First-principles data

Q: What does r2SCAN meta-GGA give for a (211) slab of Sr2MnGaO5 [Ima2, No. 46] (remark: may be polar)?
A: The surface formation energy is 1.3 J m-2.